With PBEsol, we obtain for a neutral Au vacancy (11-fold site) in Au4AgCu2 (space group Pbam) (28-atom cell) a density of states within about 0.4 eV of the Fermi energy of 0.299 states/eV per atom.

With HSE06, we obtain for tetragonal MgTiIrPt (1 0 0) (space group I-4m2) (4.1 Å film) a vacuum work function of 4.21 eV.

With MACE-MPA-0+D3(BJ) (machine-learned potential), we obtain for Se_O (site 2 of 3) in orthorhombic BaSiO3 (space group P2_12_12_1) (1 in 24) a substitution energy of 3.76 eV.

With r2SCAN+SOC, we obtain for the (110) surface of MgHfZn2 (space group Fm-3m) (4.6 Å film) a theoretical electronic band gap of 0.00 eV.

With PBEsol, we obtain for Ga_Sn (site 1 of 3) in hexagonal CaNb6Sn6 (space group P6/mmm) (1 in 12) a substitution energy of 0.44 eV.

Calculations on N_C in rhombohedral UB2C (space group R-3m) (1 in 6) with PBEsol yield a substitution energy of -1.52 eV.

Calculations on YPd5Ga (space group P4/mmm) with BLYP yield a density of states within about 0.4 eV of the Fermi energy of 0.391 states/eV per atom.

Calculations on monoclinic Nb2As3 (space group C2/m) with r2SCAN yield a mass per unit volume of 7.019 g/cm3, a mean nearest-neighbour distance of 2.570 Å, an a of 13.91 Å, a unit-cell parameter b of 3.376 Å, a c-axis lattice parameter of 10.08 Å and a cell angle beta (conventional cell) of 124.8 deg.

Calculations on Nb_Hf in orthorhombic Zn2HfO4 (space group Pbam) (1 in 4) with PBEsol yield a total spin magnetic moment of the cell of 0.934 Bohr magnetons and a max. atomic spin moment m_s of 0.657 Bohr magnetons.

With PBEsol+D3(BJ), we obtain for tetragonal ordered HgS0.5Se0.5 (1 1 0) (space group I-42d) (10.6 Å film) (remark: doubtful: it includes the strain energy of another functional's geometry) a surface energy per unit area of 0.44 J/m2.

Calculations on orthorhombic NiCuAl (0 1 0) (space group Cmcm) (17.6 Å film) with N12 (remark: doubtful: it includes the strain energy of another functional's geometry) yield a surface energy per unit area of 2.14 J/m2.

With PBEsol, we obtain for neutral V_Sn in orthorhombic ordered Sn0.25Ge0.75 (space group Pmm2) (32-atom cell) a density of states within about 0.4 eV of the Fermi energy of 0.236 states/eV per atom.